First-principles data

With HSE06, we obtain for the (010) lanthanum zirconate surface (Cmc2₁) (terminated by LaO over O, from the bulk band edges) an ionization potential of 7.24 eV. With HSE06, we obtain for the (101̄) Sr₂GdRuO₆ surface (P2₁/c) (terminated by O over O and O, from the bulk band edges) an ionization potential of 6.15 eV. With r2SCAN+U+rVV10, we obtain for the (101̄1) CsNiI₃ surface (P6₃/mmc) (terminated by half a plane of I over CsI, from the bulk band edges) an ionization potential of 6.02 eV. Calculations on the (110) surface of ZnB4O7 (Cmcm) (ending in BO over 3 O, from the bulk band edges) with r2SCAN yield an ionization potential of 7.44 eV. Calculations on the (010) digallium tritelluride surface (Cc) (terminated by GaTe₂ over Te, from the bulk band edges) with r2SCAN+rVV10 yield an ionization potential of 4.98 eV. Calculations on the (10-14) surface of AgRuO3 (R-3) (ending in Ag over RuO, from the bulk band edges) with r2SCAN yield an ionization potential of 5.90 eV. With r2SCAN+U, we obtain for the (102̄) Cs₂Fe(SO₄)₂·6H₂O surface (P2₁/c) (terminated by H (out of OH) over O, 2 H, H, O (out of OH) and OH, from the bulk band edges) an ionization potential of 4.70 eV. Calculations on the (101̄) Ni₅O₆ surface (C2/m) (terminated by Ni₅O₆ over Ni₅O₆, from the bulk band edges) with HSE06 yield an ionization potential of 6.04 eV. With HSE06, we obtain for the (10-10) surface of beta-MoSi2 (P6222) (ending in 2 Si over Si, from the bulk band edges) an ionization potential of 4.45 eV. Calculations on the (101) magnesium tetraboride surface (Pnma) (terminated by 2 B over B, from the bulk band edges) with r2SCAN yield an ionization potential of 3.58 eV. Calculations on the (100) surface of RbPrTe4 (P4/nbm) (ending in 2 Te over RbPr, from the bulk band edges) with r2SCAN+rVV10 (remark: 4f levels left out) yield an ionization potential of 4.20 eV. With r2SCAN+rVV10, we obtain for the (101) surface of ZnSnSb2 (I-42d) (ending in half a plane of Sb over Zn, from the bulk band edges) an ionization potential of 4.35 eV.